First-principles data

According to r²SCAN, a (100)-oriented surface of Cu3Pt (I4/mmm, No. 139) (slab thickness = 7.4 Å) has a specific surface energy of 1.9 J/m^2.

According to PBEsol, a (11-20)-oriented surface of BiGa4In (P6/mmm, No. 191) (slab thickness = 9.5 Å) has a specific surface energy of 0.5 J/m^2.

At the r²SCAN level, a (010)-oriented surface of CoZrSi (P21/m, No. 11) (slab thickness = 7.5 Å) shows a specific surface energy of 2.5 J/m^2.

According to r²SCAN, a (10-10)-oriented surface of PdCrAs (P-62m, No. 189) (slab thickness = 16.8 Å) has a specific surface energy of 1.0 J/m^2.

According to HSE06, the (001) surface of CeAgSi2 (Cmcm) (8.3 Å film) (remark: doubtful: it includes the strain energy of another functional's geometry) has a specific surface energy of 1.2 J/m^2.

According to MACE-MPA-0 (machine-learned potential), the (110) surface of HgZnSe2 (I-42d) (4.2 Å film) has a specific surface energy of 0.2 J/m^2.

According to LDA, a (110)-oriented surface of BiSO3F (P21/m, No. 11) (slab thickness = 7.6 Å) (remark: doubtful: it includes the strain energy of another functional's geometry) has a specific surface energy of 0.4 J/m^2.

According to PET-OMAD-S (machine-learned potential), a (11-20)-oriented surface of Al5Ga (P-6m2, No. 187) (slab thickness = 4.3 Å) has a specific surface energy of 1.0 J/m^2.

According to HSE06, a (11-20)-oriented surface of AgTi3Te6 (R-3, No. 148) (slab thickness = 13.1 Å) (remark: doubtful: it includes the strain energy of another functional's geometry) has a specific surface energy of 0.3 J/m^2.

At the HSE06 level, a (100)-oriented surface of BaSiTe3 (P-1, No. 2) (slab thickness = 22.6 Å) (remark: doubtful: it includes the strain energy of another functional's geometry) shows a specific surface energy of 0.1 J/m^2.

At the r²SCAN level, the (010) surface of YSc2CuAl3Ge2 (Amm2) (17.7 Å film) shows a specific surface energy of 1.2 J/m^2.

At the vdW-DF3-opt1 level, a (010)-oriented surface of YLa5As6 (C2/m, No. 12) (slab thickness = 19.3 Å) (remark: doubtful: it includes the strain energy of another functional's geometry) shows a specific surface energy of 1.3 J/m^2.

At the HSE06 level, a (100)-oriented surface of Rb2Cs2OAt2 (I4/mmm, No. 139) (slab thickness = 5.7 Å) shows a specific surface energy of 0.1 J/m^2.

At the r²SCAN level, a (110)-oriented surface of RbCsTe3 (Cmc21, No. 36) (slab thickness = 6.8 Å) shows a specific surface energy of 0.2 J/m^2.

According to r²SCAN+rVV10, a (10-10)-oriented surface of Al3FeZr3Si2 (P-62m, No. 189) (slab thickness = 11.4 Å) has a specific surface energy of 1.8 J/m^2.

At the HSE06 level, a (110)-oriented surface of PtZr3N (Cmcm, No. 63) (slab thickness = 9.6 Å) (remark: doubtful: it includes the strain energy of another functional's geometry) shows a specific surface energy of 2.1 J/m^2.